Ag1 Pd1 Sr2, thin (110)-oriented layer, about 13 Å thick, with Li for the outermost Ag by GAM -> WF 2.65 eV
Li3ScB2O6 [P21/c], Si substituting for B, 1 in 8 by GAM -> total spin moment ms of the cell 0.999 μB, maximum local spin moment 0.291 μB
Ba2Ag6In [P-3m1] by r²SCAN -> bulk modulus B 49 GPa
hexagonal N2 W1 Zr1 [P-6m2], substitutional bismuth on the zirconium site, 1 in 8 by r²SCAN -> electronic density of states near the Fermi level (within about 0.4 eV) 0.406 states/eV per atom
triclinic O2 Si1 [P1], substitutional palladium on the silicon site (site 2 of 4), 1 in 8 by r²SCAN -> ΔE_sub 10.72 eV
tetragonal Cr4 Mo1 [I4/m] by DFT-LDA (remark: doubtful: it includes the strain energy of another functional's geometry) -> formation energy 0.10 eV per atom
orthorhombic Au1 La3 Rh1 [Cmcm], (1 0 0) surface plane, 8.2 Å film by HSE (remark: doubtful: it includes the strain energy of another functional's geometry) -> specific surface energy 0.89 J/m²
monoclinic Br2 Cl4 Cs2 Zr1 [C2/m] by HSE (remark: doubtful) -> electron effective mass m* 2.32 m_e
cubic Cu4 Mg1 Pt1 [F-43m], neutral copper on the magnesium site, 24-atom cell by HSE12 -> electronic density of states near the Fermi level (within about 0.4 eV) 0.253 states/eV per atom
rhombohedral Ni3 Pd1 [R-3m], (10-10) surface plane, 5.2 Å film by r²SCAN -> WF 4.57 eV
Zr2Sn2S7Se [Pm], sheet, 1 layer by rVV10 -> formation energy -0.92 eV per atom
hexagonal Rh1 Ru5 [P-6m2], neutral ruthenium monovacancy (site 1 of 3), 54-atom cell by N12 -> electronic density of states near the Fermi level (within about 0.4 eV) 0.979 states/eV per atom